Relaxed structures from a DFT study of a free-standing 1.12 nm thick (101) film of CuAl2 (I4/mcm); 18 atomic layers, both faces Al-terminated and cut 0.34 Å above the next Cu layer, with 4.3 N atoms/nm² adsorbed in an ordered layer on the top face

They can include metastable forms, forms that only their symmetry keeps from distorting, and reference structures, such as a clean host or a free molecule. Many lattices were held, and may come from another functional.

A film (12 Al, 6 Cu and 1 N atoms), relaxed in PBEsol:
19
Lattice="4.8699 0 0 1.1798 4.7248 0 0 0 25" pbc="T T F"
Al 4.248 1.73 7.589
Cu 1.787 1.412 7.862
Al 1.788 3.928 8.205
Al 4.279 4.555 9.374
Cu 3.04 2.366 9.752
Al 0.624 1.708 10.106
Al 1.805 4.002 11.269
Cu 4.237 3.326 11.604
Al 2.985 1.108 11.941
Al 0.621 1.697 13.099
Cu 5.429 4.235 13.485
Al 2.971 3.536 13.831
Al 2.931 1.113 14.913
Cu 0.529 0.435 15.399
Al 5.296 2.99 15.634
Al 3.064 3.714 17.095
Cu 1.637 1.434 17.244
Al 4.139 0.955 17.54
N 3.047 2.26 18.187

A film (12 Al, 6 Cu and 1 N atoms), relaxed in PBEsol:
19
Lattice="4.8699 0 0 1.1798 4.7248 0 0 0 25" pbc="T T F"
Al 4.264 1.565 7.65
Cu 1.809 1.293 7.923
Al 1.812 3.804 8.253
Al 4.302 4.439 9.43
Cu 3.068 2.256 9.805
Al 0.653 1.607 10.157
Al 1.828 3.889 11.312
Cu 4.266 3.225 11.646
Al 3.011 1.018 12.004
Al 0.633 1.621 13.175
Cu 5.451 4.153 13.526
Al 3.007 3.49 13.847
Al 2.965 1.084 14.959
Cu 0.597 0.399 15.428
Al 5.485 2.947 15.679
Al 3.077 3.754 17.234
Cu 1.72 1.498 17.372
N 4.75 2.924 17.404
Al 4.096 1.146 17.482

A film (12 Al, 6 Cu and 1 N atoms), relaxed in PBEsol:
19
Lattice="4.8699 0 0 1.1798 4.7248 0 0 0 25" pbc="T T F"
Al 4.225 1.849 7.61
Cu 1.773 1.501 7.882
Al 1.773 4.008 8.231
Al 4.266 4.636 9.371
Cu 3.026 2.45 9.791
Al 0.603 1.803 10.109
Al 1.793 4.094 11.275
Cu 4.227 3.416 11.624
Al 2.981 1.194 11.967
Al 0.62 1.805 13.112
Cu 5.423 4.283 13.503
Al 2.984 3.673 13.807
Al 2.977 1.242 14.898
Cu 0.553 0.638 15.253
Al 5.484 3.096 15.88
Al 3.181 3.294 17.047
N 1.635 4.255 17.124
Cu 1.851 1.153 17.183
Al 4.147 0.871 17.522

A film (12 Al, 6 Cu and 1 N atoms), relaxed in PBEsol:
19
Lattice="4.8699 0 0 1.1798 4.7248 0 0 0 25" pbc="T T F"
Al 4.256 1.729 7.651
Cu 1.798 1.426 7.904
Al 1.796 3.94 8.254
Al 4.288 4.576 9.405
Cu 3.052 2.392 9.799
Al 0.629 1.742 10.142
Al 1.813 4.031 11.285
Cu 4.248 3.379 11.643
Al 3.004 1.16 11.992
Al 0.656 1.778 13.104
Cu 5.464 4.28 13.514
Al 3.006 3.625 13.817
Al 3.09 1.204 14.987
Cu 0.66 0.596 15.283
Al 5.364 2.961 15.736
Al 3.105 3.777 16.808
Cu 1.99 1.434 17.348
N 1.403 3.32 17.407
Al 4.32 0.333 17.537

A film (12 Al, 6 Cu and 1 N atoms), relaxed in PBEsol:
19
Lattice="4.8699 0 0 1.1798 4.7248 0 0 0 25" pbc="T T F"
Al 4.315 1.737 7.54
Cu 1.86 1.491 7.825
Al 1.862 3.999 8.156
Al 4.354 4.634 9.321
Cu 3.124 2.455 9.704
Al 0.704 1.794 10.052
Al 1.883 4.082 11.221
Cu 4.324 3.421 11.54
Al 3.08 1.205 11.895
Al 0.704 1.799 13.046
Cu 5.486 4.322 13.435
Al 3.06 3.676 13.746
Al 3.041 1.276 14.893
Cu 0.655 0.543 15.266
Al 5.399 3.037 15.623
Al 2.933 3.566 17.063
Cu 1.763 1.427 17.193
N 4.744 3.699 17.238
Al 4.192 0.703 17.453

A film (12 Al, 6 Cu and 1 N atoms), relaxed in r2SCAN:
19
Lattice="4.8699 0 0 1.1798 4.7248 0 0 0 25" pbc="T T F"
Al 4.316 1.664 7.548
Cu 1.86 1.505 7.824
Al 1.858 4.017 8.209
Al 4.341 4.657 9.345
Cu 3.132 2.469 9.695
Al 0.707 1.807 10.048
Al 1.885 4.086 11.228
Cu 4.323 3.429 11.544
Al 3.077 1.214 11.893
Al 0.693 1.808 13.051
Cu 5.48 4.329 13.437
Al 3.055 3.687 13.741
Al 3.044 1.286 14.876
Cu 0.662 0.545 15.261
Al 5.408 3.035 15.622
Al 2.935 3.519 17.041
Cu 1.774 1.397 17.192
N 4.721 3.726 17.198
Al 4.214 0.685 17.456

A film (12 Al, 6 Cu and 1 N atoms), relaxed in PBEsol:
19
Lattice="4.8699 0 0 1.1798 4.7248 0 0 0 25" pbc="T T F"
Al 4.362 1.781 7.491
Cu 1.901 1.44 7.755
Al 1.901 3.949 8.086
Al 4.396 4.578 9.281
Cu 3.153 2.392 9.665
Al 0.725 1.731 10.001
Al 1.917 4.015 11.174
Cu 4.351 3.346 11.531
Al 3.103 1.138 11.865
Al 0.747 1.693 13.006
Cu 5.526 4.265 13.406
Al 3.081 3.534 13.729
Al 3.105 1.13 14.966
Cu 0.706 0.446 15.274
Al 5.416 2.957 15.454
Cu 1.9 1.314 17.277
N 5.441 2.949 17.338
Al 4.233 1.561 17.531
Al 2.134 3.862 17.649

A film (12 Al, 6 Cu and 1 N atoms), relaxed in r2SCAN:
19
Lattice="4.8699 0 0 1.1798 4.7248 0 0 0 25" pbc="T T F"
Al 4.356 1.633 7.506
Cu 1.899 1.442 7.761
Al 1.892 3.953 8.158
Al 4.379 4.591 9.31
Cu 3.166 2.4 9.653
Al 0.732 1.743 9.997
Al 1.928 4.015 11.183
Cu 4.359 3.349 11.528
Al 3.113 1.144 11.856
Al 0.747 1.692 12.993
Cu 5.529 4.266 13.404
Al 3.09 3.538 13.719
Al 3.11 1.134 14.942
Cu 0.718 0.447 15.258
Al 5.471 2.94 15.432
Cu 1.894 1.316 17.274
N 5.429 2.967 17.302
Al 4.218 1.609 17.512
Al 2.069 3.9 17.688
